Calculated properties

Compound & Symmetry & Functional & Remark & Enthalpy of formation [eV per atom] \\
\hline
Al$_{4}$P$_{2}$AsSb & Pmm2 & PET-OMAD-S (machine-learned potential) & - & -0.4 \\
intermetallic FeIr$_{2}$Ni & P4/mmm & SevenNet-l3i5 (machine-learned potential) & not the ground state & 0.0 \\
CdHg$_{2}$Se$_{2}$Te & Imm2 & MACE-MPA-0 (machine-learned potential) & - & -0.2 \\
MnCoF$_{2}$Cl$_{2}$ & Cmmm & PBEsol & - & -1.4 \\
hafnium zirconium titanium nitride (HfZrTi$_{4}$N$_{6}$) & P3m1 & RPBE & doubtful: it includes the strain energy of another functional's geometry & -1.7 \\
bismuth niobium carbide (BiNbC$_{2}$) & P6$_{3}$mc & LDA & - & 0.8 \\
H2PbFe2As2O10 & C2/m & LAK & doubtful: it includes the strain energy of another functional's geometry & -1.6 \\
gallium orthotantalate & C2 & LDA & - & -2.6 \\
potassium platinum fluoride (K$_{2}$PtF$_{4}$) & I4/mmm & WC & doubtful: it includes the strain energy of another functional's geometry & -1.9 \\
scandium chromium carbide (ScCrC$_{2}$) & Cmcm & PBE & - & -0.3 \\
Na3LiBrCl3 & Ima2 & PBE & - & -1.7 \\
tetragonal perovskite rubidium tantalate & P4mm & r2SCAN+D3(BJ)-ATM & - & -2.9 \\
tantalum vanadium molybdenum selenide (TaVMo$_{2}$Se$_{8}$) & P$\bar{6}$m2 & PET-OMat-S (machine-learned potential) & doubtful: it includes the strain energy of another functional's geometry & -0.7 \\
intermetallic GaAlBi$_{2}$ & P3m1 & PBEsol+D3(BJ) & - & 0.2 \\
lanthanum lead tantalum oxide (LaPb$_{2}$TaO$_{6}$) & C2/m & r2SCAN & - & -2.6 \\
nickel gold antimonide (Ni$_{2}$AuSb) & Fm$\bar{3}$m & BLYP & - & 0.1 \\